Formula; Space group; Case; Method; Remark; Result
pair of neutral Nb and Au atoms in vacuum; -; lowest state found, a positive value means Au is the positive end of the dipole; scalar-relativistic r2SCAN; -; "μ(R = 1.4 Å) -1.14 D; μ(R = 1.5 Å) -1.54 D; μ(R = 1.6 Å) -1.53 D; μ(R = 1.8 Å) -0.99 D; μ(R = 2 Å) -1.01 D; μ(R = 2.2 Å) -1.43 D"
Ge(100)-(2×1)-H phase with all dimers doubly occupied as H–Ge–Ge–H; -; "band of the antisymmetric deformation of CH3 bonded to N (the lower in wavenumber of 2 such; 3 modes per cell) at the reacting site after the step Ge-H* + Hf(NEtMe)4 → Ge-Hf(NEtMe)3* + HNEtMe, 1.3 nm² supercell"; rev-vdW-DF2; the product may have lower forms; intensity-weighted centroid of the harmonic frequencies 1381 cm⁻¹
amorphous Si2N2O; -; one triplet O2 molecule, at one cell's bottleneck, centred 1.54 Å from the nearest atom of the undisturbed glass, closest contact O to N 2.22 Å; rev-vdW-DF2 on r2SCAN+rVV10 geometries; "not checked against measurements; a learned potential made the glass; the search can miss sites where the gas takes an electron or reacts; for the intact gas, which may also react with the glass; the gas reacts beyond the saddle"; "overall permeation barrier along the optimal minimum-energy path (MEP) through the glass, referenced to the isolated gas species 3.23 eV; migration energy Em (deepest site to the peak of the lowest-barrier path across the glass) 2.77 eV"
AlN (wurtzite), B content 12.5% and Y content 12.5% of cation sites; -; zero stress, one Al36B6Y6N48 special quasirandom structure (SQS); r2SCAN+rVV10; -; "mean Z*⊥(N), perpendicular to c -2.64 e; mean BEC of N along c -2.77 e"
indium zinc oxide (amorphous, 1 In per 2 Zn); -; "O atom (bonded to 1 In and 3 Zn; 3.18 Å from the defect) at an O vacancy (charge 0; the missing O was bonded to 2 In and 2 Zn; nearest metals Zn at 1.7 Å, In at 1.8 Å, In at 2.1 Å, Zn at 2.9 Å and Zn at 3.5 Å)"; r2SCAN; "not checked against measurements; a learned potential made the glass; it may ionize in a larger cell; with the core hole its sign may differ"; "ΔEB(O 1s, initial state) with respect to the pristine-film O average -0.46 eV; O 1s binding energy shift in the initial-state approximation, relative to the same atom without the defect -0.18 eV"
adsorbate-free Cu (111) facet; -; "surface Cu atom (bonded to H and 9 Cu, and to Al of the adsorbate; 0.1 Å above the adsorbate-free surface's top heavy atom; one of 2 alike) beside reacted AlH3(NEtMe2) (split into C4H13AlN (on Cu) and H (on Cu)), surface concentration Γ = 1.14 nm⁻²"; r2SCAN on r2SCAN+rVV10 geometries; other products may be lower; "initial-state Bader charge of Cu (no core hole) -0.32 e; QTAIM charge of Cu in the presence of the core hole, including the hole's charge 0.20 e"
V_O + NH complex near the a-SiO2/a-InGaZnO4 interface; -; 1.3 Å deep in a-InGaZnO4, measured from interface 1; HSE06; "one site in one model; a lower structure may be missing; the passivant doesn't stay bonded at the defect; includes a wider rearrangement of the stack; not checked against measurements"; NH-radical binding energy (bound if >0), q = +2 before and after binding 1.72 eV
cubic BAs; F-43m, cubic; tantalum substituting for boron; HSE06; -; "dNN(Ta–B) at q = +2 2.17 Å; off-center distance of the Ta dopant, charge state +2 1.96 Å; dNN(Ta–B) at q = +1 2.16 Å; off-center distance of the Ta dopant, charge state +1 2.00 Å; dNN(Ta–B) at q = 0 2.12 Å; off-center distance of the Ta dopant, charge state 0 2.04 Å"
reaction in which peracetic acid oxidizes the Ge–Si bond of the SiGe model cluster GeH(SiH3)(OH)–SiH3 in water; -; alternative to the lowest reaction path found, via single-step oxidation, 3 extra explicit waters, c(etchant) = 1 mol/L; ωB97M-V/SMD//B3LYP-D4; "this method missed its lab check; ωB97M-V's barriers for Ge and SiGe are far above those from measured etch rates"; free energy of activation ΔG_act (25 °C, max. rise from reactants or any prior minimum) 79.2 kJ mol⁻¹
product complex (PC) for the ligand exchange In(CH3)3(g) + AlCl3(g) → In(CH3)2Cl(g) + Al(CH3)Cl2(g); -; singlet state; PW6B95-D3(BJ)//ωB97X-D3(BJ); not checked against measurements; enthalpy relative to the separated reactants at 298 K -167.7 kJ mol⁻¹
gas-phase dissociation TaF5(C2H4)⁺ (in loosely held pieces) → TaF5 + C2H4⁺; -; -; ωB97M-V//ωB97X-D3(BJ); "not checked against measurements; DFT may falsely share the charge between the ion's pieces"; D(0 K) 0.52 eV
amorphous 3:1:2 indium-gallium-zinc oxide; -; "O atom (bonded to 2 In and 1 Zn; to 2 In and 2 Zn without the defect; 2.88 Å from the defect) at an O vacancy holding two H (charge 0; as two H on metals; the missing O was bonded to 2 In and 1 Ga; nearest metals In at 1.8 Å, Ga at 2.1 Å, In at 2.4 Å, Ga at 3.1 Å and Zn at 3.4 Å)"; r2SCAN; "such values missed their lab check; a learned potential made the glass; includes a lasting rearrangement of the glass; the sign means little, as η is near 1"; "¹⁷O quadrupole coupling C_Q (eQV_zz/h) 5.02 MHz; asymmetry parameter η of the electric field gradient tensor 0.90"
As-substituted 4H-SiC (P63mc, dopant concentration 3.8×10²⁰ cm⁻³, 0.781% of Si positions); -; periodic neutral impurity centers of 3m symmetry, pseudo-cubic site with a first shell of 4 C, pristine r2SCAN lattice vectors, non-SOC calculation; r2SCAN; "not checked against measurements; another form is close in energy, and other methods may prefer it"; "band velocity at the Fermi surface normalized to the undoped band's (corrected for the dopant array's band folding) 0.94; spectral weight of the band crossing EF after unfolding 80 %; As character of the band at the Fermi surface 3.5 %; projected weight of the undoped band on the atom to be replaced, at the Fermi surface 0.5 %"
an O vacancy holding one H in amorphous In-Ga-Zn oxide (In:Ga:Zn = 1:1:2); -; mean over sites; HSE06 + transition-state theory with r2SCAN prefactors; "a learned potential made the glass; not checked against measurements"; "log₁₀ Γ (Γ in s⁻¹), minimum-barrier hop from metal-bonded H to hydroxyl, charge +1, T = 100 °C -2.1; log₁₀ Γ (Γ in s⁻¹), minimum-barrier hop from metal-bonded H to hydroxyl, charge +1, T = 250 °C 2.3; log₁₀ Γ (Γ in s⁻¹), minimum-barrier hop from metal-bonded H to hydroxyl, charge +1, T = 400 °C 4.7"
AlH3(N(CH3)3) adsorbed on Al/Sc-terminated Al3Sc(111) precovered with 6.9 Cl per nm²; -; 1.16 nm² surface supercell; rev-vdW-DF2; "this method missed its lab check on clean surfaces; an adsorbed state may be short-lived; it may split as it lands"; "E_ads (negative if bound) -1.23 eV; change in E_ads with respect to the pristine surface (positive = less strongly bound) 0.27 eV"
ZnEt2 adsorbed on β-Si3N4(0001) with 6.0 NH2 and 6.0 NH per nm²; -; adsorbed as the whole molecule, 0.67 per square nanometre; RPA@PBEsol//r2SCAN+rVV10; not checked against measurements; adsorption energy E_ads (negative = exothermic) -0.50 eV
wurtzite-type GaN containing Hf at 18.8% of cation sites and charge-balancing cation vacancies at 6.25% of cation sites; -; zero stress, one Ga36Hf9N48 special quasirandom structure (SQS), single-domain; r2SCAN+rVV10; -; clamped-ion C33 405 GPa
cyclo-[CCHCHCHCH] on Al-terminated Al3Ta(110); -; -; RPBE//rev-vdW-DF2; the same calculation in rev-vdW-DF2 missed its lab check; ΔEf [CH4(g)/H2(g) reference] 6.94 eV
Y-substituted perovskite SrHfO3 (1 Y_Hf + 1 H_i per 8 f.u.); -; lowest-energy configuration found, zero stress, space group P1; HSE06 on r2SCAN+rVV10 geometries; not checked against measurements; calculated band gap Eg 5.6 eV
third transition state in the aqueous oxidation of the Ga-P bond of Ga(OH)2(H2O)-PH2 (a cluster model of GaP) by H2O2 with H3O⁺; -; "3 further explicit waters, etchant at 1 mol/L, its parts already together, multistep oxidation; at this point: Ga-O forms"; ωB97M-V/SMD//B3LYP-D4; -; "WBI of the Ga–P bond to the leaving group 0.79; IAO charge on the central Ga atom 1.11 e; q_IAO(leaving P) 0.96 e; forming-bond Ga–O Wiberg index 0.11"
gas-phase dissociation Sn(CH2Ph)Cl3⁻ → SnCl3 + CH2Ph⁻; -; -; ωB97M-V//ωB97X-D3(BJ); not checked against measurements; D(0 K) 3.46 eV
the reaction AlH2(dmap)* → AlH(dmap)* + H* on Al/Ni-terminated NiAl(110); -; dmap: 1-dimethylamino-2-propoxide; rev-vdW-DF2; this method missed its lab check; "transition-state energy relative to the adsorbed reactant 0.08 eV; transition-state energy referenced to the vapor-phase reactant -2.09 eV"
wurtzite Ga0.75Sc0.25N doped with 2.08% B on the cation sites; -; zero stress, one Ga35Sc12BN48 special quasirandom structure (SQS); r2SCAN+rVV10; -; "effective coordination number around Ga 4.0; average first-shell bond length of Ga 1.954 Å; effective coordination number around Sc 4.0; average first-shell bond length of Sc 2.075 Å; effective coordination number around B 3.9; average first-shell bond length of B 1.655 Å"
amorphous InGaZnO4 of low density (4.75 g/cm³); -; "Zn atom (neighbours O at 1.96, 1.97, 2.02 and 2.11 Å; nearest metal Zn at 2.99 Å; 4.05 Å from the defect) at an O vacancy (charge +1; the missing O was bonded to 1 In, 1 Ga and 1 Zn; nearest metals In at 1.8 Å, Zn at 2.0 Å, Ga at 2.8 Å, In at 3.6 Å and Zn at 4.0 Å)"; r2SCAN; "a learned potential made the glass; this form is never the stable one in HSE06"; "s-orbital spin population in the atom's PAW sphere -0.001 electrons; spin-up minus spin-down p occupancy of the atom's PAW sphere -0.001 electrons; local d spin magnetization in the PAW sphere 0.001 electrons"